Simulation summary

According to DFT-r2SCAN, Hf2ZnSb [P21/m] has a number of electrons in occupied 5p states per Sb atom of 3.8 and an antimony 5p band centre (filled states only, Fermi level at zero) of -4.16 eV.